Simulation summary

* substrate-free Hf₀.₅Zr₀.₅O₂ film 6 cation layers thick, cut parallel to the (001) plane of the tetragonal P42/nmc crystal, 3.6 × 3.6 × 5.2 Å cell setting, Hf/Zr ordered in alternate layers, 2 O removed per 26 Å² of each surface and 2 F added per atom removed: HSE06 on r2SCAN+rVV10 geometries (remark: this method missed its lab check; it may have no barrier to the lower form; only metastable; the k-mesh can miss a band edge) mean bulk-based ionization potential (IP) of the top and bottom surfaces 9.51 eV
* a free-standing (001) film of 6 cation layers cut from tetragonal (P42/nmc) HfO2, indexed on a 3.6 × 3.6 × 5.2 Å cell, with 4 H2O taken up on each face per 25 Å² cell: r2SCAN+rVV10 (remark: the same calculation in HSE06 missed its lab check; it may have no barrier to the lower form; some molecules are loosely bound and turn easily; sensitive to the arrangement of H; only metastable; the k-mesh can miss a band edge) mean bulk-based ionization potential (IP) of the top and bottom surfaces 7.54 eV
* a free-standing (110) film of 6 cation layers cut from rutile (P42/mnm) TiO2, 2×1 cell, bare, doped with 1 Al for Ti and 1 interstitial H per 38 Å² cell, dopants in the outermost cation layer: r2SCAN+rVV10 (remark: not checked against measurements; the k-mesh can miss a band edge) ionization energy of the surface near the dopants 6.71 eV, ionisation potential of the surface furthest from the dopants 7.59 eV, EEA at the dopant-side face 4.40 eV, surface electron affinity on the side of the slab furthest from the dopant atoms 5.28 eV, calculated bandgap energy (counting any surface states) 2.31 eV
* free-standing HfO₂ slab (parent phase: antipolar orthorhombic Pbca, orientation: (001), cation layers: 6), indexed on a 10.0 × 5.2 × 5.0 Å cell, bare, doped with 1 Al for Hf and 1 interstitial H per 52 Å² cell, dopants in the middle layers: one-shot HSE06 on r2SCAN+rVV10 orbitals and geometries (remark: not checked against measurements; the k-mesh can miss a band edge) ionization energy (IE) on the side with the higher vacuum energy 7.84 eV, ionization energy (IE) on the side with the lower vacuum energy 6.96 eV, electron affinity referenced to the higher of the slab's two vacuum levels 2.65 eV, electron affinity of the surface with the lower vacuum level 1.77 eV, calculated bandgap energy (counting any surface states) 5.19 eV
* free-standing ZrO₂ slab (parent phase: antipolar orthorhombic Pbca, orientation: (211), cation layers: 5), Miller indices refer to a 10.1 × 5.3 × 5.1 Å cell, 4 O per 91 Å² cell on each surface replaced by 2 F each: r2SCAN+rVV10 (remark: the same calculation in HSE06 missed its lab check; the k-mesh can miss a band edge) mean bulk-based ionization potential (IP) of the top and bottom surfaces 8.28 eV
* substrate-free cubic CeO₂ film (Fm-3m fluorite phase, (111) orientation, 5 cation layers), -2% in-plane biaxial strain, unpassivated: r2SCAN+rVV10 (remark: the same calculation in HSE06 missed its lab check; the k-mesh can miss a band edge) mean bulk-based ionization potential (IP) of the top and bottom surfaces 6.86 eV